{"compound": "Li3PS2Se2", "space_group": "No. 42", "system": "-1.5% uniaxial strain along [001]", "method": "DFT-PBEsol", "calculated E_g (direct) [eV]": 1.711}